MACE-MPA-0 (machine-learned potential) run on LaY3Ni14 (R3m) finished: bulk modulus K = 127 GPa
GFN1-xTB (tight binding) run on AsBiGa4P2 (P-42m) finished: bulk modulus K = 54 GPa
MACE-MPA-0 (machine-learned potential) run on Cu2Ni3Pd2 (Cm) finished: bulk modulus K = 161 GPa
EAM (force field) run on Ti4Pd3Pt (Fmm2) finished: bulk modulus K = 145 GPa
MACE-MPA-0 (machine-learned potential) run on Sr2Pb4Te3Se3 (C2/m) finished: bulk modulus K = 38 GPa
GGA-PBEsol run on AsPd4Ru4Sb3 (P-43m) finished: bulk modulus K = 173 GPa
GGA-PBEsol run on In3RhSn2Sr3 (P-62m) finished: bulk modulus K = 50 GPa
r2SCAN meta-GGA run on MgSTe3Zn3 (Amm2) finished: bulk modulus K = 49 GPa
MACE-MPA-0 (machine-learned potential) run on Al2SeSi (I-42d) finished: bulk modulus K = 72 GPa
r2SCAN meta-GGA run on CdPb5S6 (C2/m) finished: bulk modulus K = 56 GPa
r2SCAN meta-GGA run on Au4Cu2Li3 (C2/m) finished: bulk modulus K = 93 GPa
GGA-PBEsol run on Ir2Rh3 (P21/m) finished: bulk modulus K = 333 GPa
SevenNet-l3i5 (machine-learned potential) run on AgAuO3 (Cc) finished: bulk modulus K = 65 GPa
SevenNet-l3i5 (machine-learned potential) run on Ag2Ta3 (Fmmm) finished: bulk modulus K = 135 GPa
EAM (force field) run on Ta4W5 (P-3m1) finished: bulk modulus K = 249 GPa
SevenNet-l3i5 (machine-learned potential) run on Co3Fe2Ni4 (C2/m) (remark: doubtful: it relaxed to a cell whose proportions differ from the given one's by over 8%) finished: bulk modulus K = 166 GPa
GGA-PBEsol run on Au2CrPd (P4/mmm) finished: bulk modulus K = 172 GPa
PET-MAD-S 1.6 (machine-learned potential) run on Cu2MoTi5 (I4/mmm) finished: bulk modulus K = 124 GPa
PET-OMat-S (machine-learned potential) run on GeLa2Pd2Si3 (Amm2) finished: bulk modulus K = 97 GPa
GGA-PBEsol run on CdPbSn2Te4 (Cmmm) finished: bulk modulus K = 49 GPa
PET-MAD-S 1.6 (machine-learned potential) run on TlAlPo2 (I4/mcm) finished: bulk modulus K = 23 GPa
GGA-PBEsol run on GdYSc2O6 (Pmn21) finished: bulk modulus K = 176 GPa
SevenNet-l3i5 (machine-learned potential) run on Ba2CaGe6Ni3Sn3 (Fmm2) finished: bulk modulus K = 63 GPa
GGA-PBEsol run on Pd4W (I4/m) finished: bulk modulus K = 245 GPa
EAM (force field) run on Fe6Co2Pt (Immm) finished: bulk modulus K = 207 GPa
PET-OMat-S (machine-learned potential) run on Ag4Cd2Ge2SSeTe6 (Pm) finished: bulk modulus K = 38 GPa
HSE06 hybrid DFT run on Ca3HfTi2Ir3Ga3 (Imm2) finished: bulk modulus K = 135 GPa
MACE-MPA-0 (machine-learned potential) run on Pt5Rh6Ta (Cmmm) finished: bulk modulus K = 268 GPa
MACE-MPA-0 (machine-learned potential) run on Ca2Hg2Zn3S7 (Cm) finished: bulk modulus K = 48 GPa
SevenNet-0 (machine-learned potential) run on Rb2NiSb2 (Cmcm) finished: bulk modulus K = 21 GPa
PET-OMat-S (machine-learned potential) run on LiMn3NaTe4 (Cm) finished: bulk modulus K = 19 GPa
GGA-PBEsol run on HgSSn (P3m1) (remark: doubtful: it relaxed to a cell whose proportions differ from the given one's by over 8%) finished: bulk modulus K = 28 GPa